Simulation summary

1. Ba1 Pt4 Sr3 Te4 (C2/m): DFT (PBEsol) speed of sound (shear waves, polycrystal) 1.764 km s⁻¹, Debye temperature derived from elastic moduli 197.6 K
2. Cd1 Se2 Te1 Zn2 (P3m1): r2SCAN meta-GGA effective mass of electrons 0.11 mₑ
3. Hf2 N4 Nb1 Ti1 (I4̄m2), (100) slab, 11.0 Å thick film: r2SCAN meta-GGA work function 2.5 eV
4. SnPt2STe5 (Cm): HSE06+D3(BJ) electronic density of states near the Fermi level (within about 0.4 eV) 0.190 states/eV per atom